formula; symmetry; system; theory; remark; result
Ca/V co-substituted AlN in the layered hexagonal phase, kept flat, with cation-site fractions of 4.17% and 2.08%, respectively; -; stress-free, one quasi-random Al45Ca2VN48 cell; DFT (LDA); not checked against measurements; energy difference from the wurtzite phase, E − E_wurtzite 159.0 meV per formula unit
dissociative attachment process e + RuHCl₃ → Cl⁻ + RuHCl₂ in the gas phase; -; -; CCSD(T)//ωB97X-D3(BJ); "not checked against measurements; some of this molecule's thresholds have a large triples correction; a ground state's spin is unsure"; E_th (thermochemical, 0 K) -1.09 eV
an isolated pair of neutral Ge and Y atoms; -; lowest electronic state found; scalar-relativistic r2SCAN; -; "HOMO energy at 1.3 Å -3.45 eV; HOMO energy at 1.4 Å -3.48 eV; HOMO energy at 1.5 Å -3.52 eV; HOMO energy at 1.6 Å -3.56 eV; HOMO energy at 1.8 Å -3.61 eV; HOMO energy at 2 Å -3.92 eV"
β-Si3N4(0001) with 6.0 NH2 and 6.0 NH per nm²; -; "band of the N-H stretch of hydrogen-bonded NH bonded to two Si (mixed with the N-H stretch of weakly hydrogen-bonded NH bonded to two Si; one mode per cell) at the reacting site after the step Mo(CO)6 → Mo(CO)5* + CO, 1.5 nm² cell"; rev-vdW-DF2; "not checked against measurements; the product may have lower forms"; infrared intensity I_⊥ (per cell, field perpendicular to the surface plane) 15 km/mol
clean (0001) surface of ruthenium; -; "reaction Hf(NMe2)4 → Hf(NMe2)3* + NMe2* (Hf(NMe2)4 = tetrakis(dimethylamido)hafnium) at a full inhibitor layer of pivalic acid (bound by tBuCOOH → C5H9O2* + ½ H2; 3.8 per nm²), less one molecule per cell,, 1.57 nm² cell, gas at 10 Pa"; transition-state theory on rev-vdW-DF2//r2SCAN+rVV10; "not checked against measurements; from a constrained structure, not a true saddle; the final products' energy is unknown; the inhibitors move aside, over an unknown barrier; with estimated vibrations"; "log10 of the net rate per site in s⁻¹ at 150 °C, ignoring competing reactions -42.3; log10 of the net rate per site in s⁻¹ at 250 °C, ignoring competing reactions -35.5; log10 of the net rate per site in s⁻¹ at 350 °C, ignoring competing reactions -30.9"
tantalum metal (Ta); #229; freestanding (100) thin film (t = 1.82 nm), 11 atomic layers; DFT-r2SCAN; not checked against measurements; "energy per atom relative to the bulk crystal at 0 K 0.330 eV/atom; energy relative to bulk, normalised to the nominal surface area (T = 0 K) 2.66 J/m^2"
a-InGaZnO (In:Ga:Zn = 4:2:3); -; "O atom (bonded to 1 In and 3 Zn; 2.70 Å from the defect) at an O vacancy holding one H (charge +1; as H on metal; the missing O was bonded to 3 In and 1 Zn; nearest metals In at 1.9 Å, Zn at 2.0 Å, In at 2.5 Å, In at 3.1 Å and Zn at 3.5 Å)"; DFT-r2SCAN; "not checked against measurements; a learned potential made the glass; without the cell's charged background, about 0.2 eV higher per unit of positive charge; with the core hole its sign may differ"; "O 1s binding energy shift without final-state effects, relative to the O average in the defect-free film 0.38 eV; initial-state chemical shift of the O 1s XPS binding energy from the same atom's defect-free value 0.06 eV"
bare Si(100), with buckled dimers (p(2×2)); -; Al atom (bonded to H and 2 C, and to 3 Si of the surface) of intact adsorbed AlHMe2, coverage 0.85 per nm²; r2SCAN ΔSCF on r2SCAN+rVV10 geometries; "not checked against measurements; at best metastable, as a reacted form is lower"; initial-state part of the Al 2p3/2 shift (relative to Al bonded to H and 2 C in gaseous AlHMe2) 2.92 eV
nickel disilicide (NiSi₂); #225; free-standing [100] NW (diameter 1.05 nm), 36 atoms per repeat, as Ni12Si24; RPBE on rescaled r2SCAN geometries; not checked against measurements; "energy per atom relative to the bulk crystal at 0 K 0.368 eV/atom; energy relative to bulk, normalised to the nominal surface area (T = 0 K) 1.15 J/m^2"
the rock-salt TiC(001) / hcp Ru(0001) junction; -; listed from the bottom up, matched at 10:15 surface cells, strained by up to 1.3%, each crystal's close-packed rows turned from the last one's by 4°; DFT-r2SCAN; "this method missed its lab check; an idealized interface"; Ru-on-TiC work of adhesion 3.14 J/m^2
reaction AlH₂(NiPr₂)(g) + e⁻ → AlH(NiPr₂)⁻(g) + H(g); -; -; ωB97M-V//ωB97X-D3(BJ); not checked against measurements; E_th (thermochemical, 0 K) 2.52 eV
the gas-phase reaction MoO2Br2 + cyclo[NHSiH2NHSiH2] → MoO(cyclo[NSiH2NHSiH2])(OH)Br2; -; "second reactant: a molecular model of a silazane ring of two Si; surface modeled: silicon nitride"; ωB97X-D3(BJ); -; Hirshfeld charge at the Mo center of the product 0.85 e